Computed values

r2SCAN predicts that Y3Ga3In2N8 [No. 10] (remark: doubtful) has a reciprocal of the direction-averaged inverse hole effective mass of 0.949 m_e.
PET-OMat-S (machine-learned potential) gives Mg8S5Se2Te [No. 156] a bulk modulus B_0 of 48 GPa.
LDA predicts that hcp Ni has a magnetic moment per atom of 0.6 Bohr magnetons per atom. Experimentally, Ni (fcc, Fm-3m) has a saturation moment per atom of 0.604 μB.
r2SCAN gives InGaAl5Sb7 [No. 160] a lattice parameter a of 4.400 Å, a cell length c of 75.52 Å, a density of 4.609 g cm⁻³ and an average nearest-neighbour interatomic distance of 2.679 Å.
HSE06 predicts that NbRu4Al3 [No. 139] has a near-Fermi-level density of states (DOS, window half-width ≈ 0.4 eV) of 0.311 states/eV per atom.
PBEsol predicts that InGa2AlSb4 [Ama2] has an E_form of -0.1 eV per atom.
MACE-MPA-0 (machine-learned potential) predicts that DyIrAl2 [No. 63] (remark: not the ground state) has a mean atomic volume of 19 Å3/atom.
r2SCAN predicts that Ag2In2GaSn3 [No. 21] (+2% biaxial strain in (100), no Poisson relaxation) (remark: doubtful) has a near-Fermi-level density of states (DOS, window half-width ≈ 0.2 eV) of 0.328 states/eV per atom.